Calculated properties

Task: estimate the r²SCAN+rVV10 result for a top In atom (originally bonded to 3 O and 3 F) carrying 2 Me2amd (the surface has 2 F fewer; Me2amd = N,N'-dimethylacetamidinate) on F-terminated bixbyite In$_{2}$O$_{3}$(111) (3.4 F nm⁻²) (surface area of 1.78 nm² per cell) (remark: a state may be metastable).
Answer: Bader net atomic charge (NAC) of In 1.90 e, total Bader charge of the ligands -0.98 e, outward displacement of the In atom 0.30 Å, length of the shortest bond between In and a surface atom 2.13 Å and number of bonds still linking the In atom to the surface 4